DFT results

## Ru4Zn2Si3 (R-3m)
r2SCAN meta-GGA results
compression modulus: 194 GPa

## Ti$_{4}$SnO$_{10}$ (P$\bar{1}$)
r2SCANh results
calculated minimum vertical gap between the valence and conduction bands: 3.20 eV
calculated fundamental gap including spin–orbit effects: 3.20 eV
volumetric mass density: 4.88 g/cm^3
ΔE vs. competing phases: 31 meV per atom

## NaCaP (P$\bar{6}$2m)
r2SCAN meta-GGA results
rigidity modulus: 35 GPa
E-modulus: 83 GPa

## La$_{2}$ON (P4/mmm), (111)-oriented surface
r2SCAN meta-GGA results
E$_{surf}$: 1.09 J/m²

## Y$_{4}$CoIr$_{3}$Al$_{4}$ (Pm), (101)-oriented surface
r2SCAN meta-GGA results
E$_{surf}$: 1.35 J/m²

## InBrF2 (I41/amd)
r2SCAN+rVV10 results
formation enthalpy: -2.19 eV/atom

## Li4Mg5Ta2O12 (F222)
r2SCAN meta-GGA results
rigidity modulus: 100 GPa
E-modulus: 242 GPa

## α-Cs$_{2}$MoO$_{4}$
r2SCAN meta-GGA results
formation enthalpy: -2.30 eV/atom
observed: formation enthalpy -1514.6 kJ/mol (rhombic, 298 K)

## Na$_{7}$EuBe$_{8}$SiO$_{4}$(AsO$_{4}$)$_{7}$ (C2)
r2SCAN meta-GGA results
volumetric mass density: 3.53 g/cm^3
ΔE vs. competing phases: 19 meV per atom
cohesive energy E$_{c}$: 4.99 eV/atom

## ThGa$_{2}$Si$_{2}$ (P6$_{3}$/mmc)
r2SCAN meta-GGA results
net magnetic moment μ: 0.00 μ_B/atom

## Li$_{3}$NbSe$_{4}$ (Pna2$_{1}$), (201)-oriented surface
r2SCAN+rVV10 results
E$_{surf}$: 0.36 J/m²

## Rb$_{2}$HgSe$_{2}$ (C2/m)
a learned potential, on slabs that it relaxed and DFT didn't results
average surface energy of the equilibrium crystal shape from slabs relaxed with a machine-learned potential rather than DFT: 0.17 J/m²
surface area share of the dominant form in the equilibrium morphology (slabs relaxed by ML potential, not DFT): 62 %
Wulff shape flatness (MLIP-relaxed slabs, no DFT relaxation): 1.23
equilibrium morphology elongation (slabs optimised with an ML potential, not with DFT): 1.02
ECS sphericity from MLFF-relaxed slabs without DFT relaxation: 0.80